We ran PBEsol+SOC on AlLi2H5 (P4/mmm, No. 123) and found that its theoretical E_g^dir is 1.921 eV.
When Ga2Cu2SeTe3 (Cm, No. 8) is calculated with DFT-HSE06, the theoretical energy band gap is 0.57 eV.
When Os6BSi2 (P-62m, No. 189) is calculated with HSEsol, the cell volume per atom is 12.3 A^3/atom.
We ran M11 on β-BaB2O4 (+2% uniaxial strain along [0001], other dimensions held) and found that its theoretical E_g^dir is 11.65 eV.
When SnGe2C4Si (I-42m, No. 121) is calculated with GFN1-xTB (tight binding), the cell volume per atom is 12.2 A^3/atom.
When Cs2Sb2TeSe3 (P1) is calculated with SCAN (remark: doubtful: it includes the strain energy of another functional's geometry), the formation energy from the elements is -0.72 eV/atom.
We ran HISS on KSbF6 (R-3, No. 148) and found that its bulk modulus K is 12 GPa.
When CuSbAs2 (I-42d) is calculated with DFT-r2SCAN, the cell volume per atom is 24.2 A^3/atom.
When Rh5Zr (Cmmm, No. 65) is calculated with LAK (remark: doubtful: it includes the strain energy of another functional's geometry), the formation energy from the elements is -0.42 eV/atom.
We ran SevenNet-0 (machine-learned potential) on TlY3 (Pm-3m, No. 221) (-0.75% biaxial strain in the (111) plane) (remark: without LO-TO splitting) and found that its highest phonon wavenumber at q = 0 (without LO–TO splitting) is 128 cm⁻¹.
When PtTiGeSi (P4mm) is calculated with DFT-PBEsol, the cell volume per atom is 15.0 A^3/atom.
When Cu3TiZr2 (P4/mmm, No. 123) is calculated with SevenNet-l3i5 (machine-learned potential), the formation energy from the elements is -0.10 eV/atom.